DFT results

| compound | symmetry | case | functional | remark | density of states at the Fermi level [states/eV per atom] |
|---|---|---|---|---|---|
| orthorhombic Cu2HfZr | Pmma, orthorhombic | at 16 GPa | DFT (PBE) | doubtful: the k-mesh, or the interpolation on it, may be too coarse | 0.863 |